Task: estimate the PBEsol ΔSCF on r²SCAN geometries result for the Sc_{Ga}–Sc_{Ga} center in wurtzite GaN [P63mc, #186] (charge 0, atom: N with 4 Ga at 1.96 to 1.98 Å, 3.1 Å from the defect) (remark: such values missed their lab check).
Answer: N 1s BE shift vs. pristine crystal 0.08 eV

Task: estimate the r²SCAN ΔSCF on r²SCAN+rVV10 geometries result for an N atom (bonded to 2 C and Hf, and to Rh of the surface; one of 2 alike) of intact adsorbed HfCp(NMe2)3 on bare Rh(111) slab (adsorbed at a surface density of 1.01 × 10¹⁴ per cm²) (remark: not checked against measurements; partly dissociated, with a bond stretched by over 18%).
Answer: core-level N 1s binding-energy shift (relative to N bonded to 2 C and Hf in gaseous HfCp(NMe2)3, a mean over 3 such atoms, after adding the adsorbate-free surface's work function) 0.90 eV, initial-state part of the N 1s shift (relative to N bonded to 2 C and Hf in gaseous HfCp(NMe2)3, a mean over 3 such atoms, after adding the adsorbate-free surface's work function) 3.17 eV and final-state (screening) part of the N 1s shift (relative to N bonded to 2 C and Hf in gaseous HfCp(NMe2)3, a mean over 3 such atoms, after adding the adsorbate-free surface's work function) -2.27 eV

Q: What does HSE06 ΔSCF give for an N atom (bonded to 4 Ga at 1.94 to 2.08 Å; 3.1 Å from the defect's centre; 6.0 Å into the GaN from the interface at the N face (000-1) of GaN) at an N vacancy (charge -1; 6.0 Å into the GaN from the interface at the N face (000-1) of GaN) in a stack of GaN/Si3N4 heterostructure formed on the polar surfaces of GaN (remark: atoms' shifts narrowly missed their lab check; one small model of the interface)?
A: The N 1s BE shift (reference: mean line position inside defect-free GaN) is -0.46 eV.

Q: What does PBEsol ΔSCF on r²SCAN+rVV10 geometries give for an N atom (in C4H13N2Si; bonded to 2 C and Si) of the adsorbed product of the step O-H* + SiH(NMe2)3 → O-SiH(NMe2)2* + HNMe2 on OH-terminated m-ZrO2(-111) (4.5 bridging OH nm⁻²) (adsorbed at a surface density of 0.75 × 10¹⁴ per cm²) (remark: not checked against measurements; the product may have lower forms)?
A: The N 1s binding energy shift with respect to N bound to 2 C and one Si in gaseous tris(dimethylamino)silane is -0.22 eV.